First-principles data

| crystal | space group | method | result |
|---|---|---|---|
| C12H14AgF6N6P | C2/c, monoclinic | r2SCAN with spin–orbit coupling | valence spin splitting 0.00 meV; valence spin splitting coefficient α 0.00 eV Å; conduction spin splitting 0.00 meV; conduction spin splitting coefficient α 0.00 eV Å |
| lanthanum selenide (La2Se3) | R-3c, rhombohedral | r2SCAN with spin–orbit coupling | valence spin splitting 0.00 meV; valence spin splitting coefficient α 0.00 eV Å; conduction spin splitting 0.00 meV; conduction spin splitting coefficient α 0.00 eV Å |
| As4GeSe7 | P-3m1, trigonal | r2SCAN with spin–orbit coupling | valence spin splitting 0.00 meV; valence spin splitting coefficient α 0.00 eV Å; conduction spin splitting 0.00 meV; conduction spin splitting coefficient α 0.00 eV Å |
| C8H12N2O3 | P21 | r2SCAN with spin–orbit coupling | valence spin splitting 0.00 meV; conduction spin splitting 0.00 meV |
| CeO5Te | C2/c, monoclinic | r2SCAN with spin–orbit coupling | valence spin splitting 0.00 meV; valence spin splitting coefficient α 0.00 eV Å; conduction spin splitting 0.00 meV; conduction spin splitting coefficient α 0.00 eV Å |
| Y2CS | P63/mmc | r2SCAN with spin–orbit coupling | valence spin splitting 0.00 meV; valence spin splitting coefficient α 0.00 eV Å; conduction spin splitting 0.00 meV; conduction spin splitting coefficient α 0.00 eV Å |
| cesium lanthanum zinc chloride (CsLaZn2Cl8) | R-3, rhombohedral | r2SCAN with spin–orbit coupling | valence spin splitting 0.00 meV; valence spin splitting coefficient α 0.00 eV Å; conduction spin splitting 0.00 meV; conduction spin splitting coefficient α 0.00 eV Å |
| potassium thallium zinc fluoride (KTlZnF4) | I4mm, tetragonal | r2SCAN with spin–orbit coupling | valence spin splitting 4 meV; conduction spin splitting 15 meV |
| cesium magnesium bromide (Cs2Mg3Br8) | C2/m, monoclinic | r2SCAN with spin–orbit coupling | valence spin splitting 0.00 meV; valence spin splitting coefficient α 0.00 eV Å; conduction spin splitting 0.00 meV; conduction spin splitting coefficient α 0.00 eV Å |
| CaTiF6 | R-3 | r2SCAN with spin–orbit coupling | valence spin splitting 0.00 meV; valence spin splitting coefficient α 0.00 eV Å; conduction spin splitting 0.00 meV; conduction spin splitting coefficient α 0.00 eV Å |
| rubidium thorium neptunium nitride (Rb3Th2NpN6) | C2/m, monoclinic | r2SCAN with spin–orbit coupling | valence spin splitting 0.00 meV; valence spin splitting coefficient α 0.00 eV Å; conduction spin splitting 0.00 meV; conduction spin splitting coefficient α 0.00 eV Å |
| BrOTh | R-3m, rhombohedral | r2SCAN with spin–orbit coupling | valence spin splitting 0.00 meV; valence spin splitting coefficient α 0.00 eV Å; conduction spin splitting 0.00 meV; conduction spin splitting coefficient α 0.00 eV Å |
| AsF6LiTl2 | Fm-3m, cubic | r2SCAN with spin–orbit coupling | valence spin splitting 0.00 meV; valence spin splitting coefficient α 0.00 eV Å; conduction spin splitting 0.00 meV; conduction spin splitting coefficient α 0.00 eV Å |
| K2NiF4-type CoLaO4Sr | I4mm, tetragonal | r2SCAN with spin–orbit coupling | valence spin splitting 9 meV; conduction spin splitting 0.00 meV |
| sodium bismuth chloride (Na3Bi2Cl9) | P321, trigonal | r2SCAN with spin–orbit coupling | valence spin splitting 0.00 meV; conduction spin splitting 110 meV; conduction spin splitting coefficient α 0.76 eV Å |
| Ba4In2S5Se2 | P4/mbm, tetragonal | r2SCAN with spin–orbit coupling | valence spin splitting 0.00 meV; valence spin splitting coefficient α 0.00 eV Å; conduction spin splitting 0.00 meV; conduction spin splitting coefficient α 0.00 eV Å |
| C22H10Br2F4 | P-1, triclinic | r2SCAN with spin–orbit coupling | valence spin splitting 0.00 meV; valence spin splitting coefficient α 0.00 eV Å; conduction spin splitting 0.00 meV; conduction spin splitting coefficient α 0.00 eV Å |
| La4O8S4Ti3 | C2, monoclinic | r2SCAN with spin–orbit coupling | valence spin splitting 13 meV; valence spin splitting coefficient α 0.12 eV Å; conduction spin splitting 0.00 meV |
| C8H12Br2O | P-1 | r2SCAN with spin–orbit coupling | valence spin splitting 0.00 meV; valence spin splitting coefficient α 0.00 eV Å; conduction spin splitting 0.00 meV; conduction spin splitting coefficient α 0.00 eV Å |
| AgAl(SeO3)2 | Pna21 | r2SCAN with spin–orbit coupling | valence spin splitting 0.00 meV; conduction spin splitting 0.00 meV |
| Na5WO4N | Cmc21 | r2SCAN with spin–orbit coupling | valence spin splitting 0.00 meV; conduction spin splitting 0.00 meV |
| Cl2Sr2Te | P-3m1, trigonal | r2SCAN with spin–orbit coupling | valence spin splitting 0.00 meV; valence spin splitting coefficient α 0.00 eV Å; conduction spin splitting 0.00 meV; conduction spin splitting coefficient α 0.00 eV Å |
| C22H28N2O6 | P-1, triclinic | r2SCAN with spin–orbit coupling | valence spin splitting 0.00 meV; valence spin splitting coefficient α 0.00 eV Å; conduction spin splitting 0.00 meV; conduction spin splitting coefficient α 0.00 eV Å |
| lutetium tungsten oxide (Lu6WO12) | R-3, rhombohedral | r2SCAN with spin–orbit coupling | valence spin splitting 0.00 meV; valence spin splitting coefficient α 0.00 eV Å; conduction spin splitting 0.00 meV; conduction spin splitting coefficient α 0.00 eV Å |